Simulation summary

F8GeSnZr (Cm, no. 8) by HSE (remark: doubtful: it includes the strain energy of another functional's geometry) -> formation energy referenced to the C2/m phases of Ge2ZrF8 and Sn2ZrF8 -3.699 meV/atom